DFT results

NaSb2NbO6 [P4mm, No. 99] | PBE | formation energy: -1.66 eV/atom
Pb3Zn2S3Se2 [R3m] | PET-OMat-S (machine-learned potential) | formation energy: -0.47 eV/atom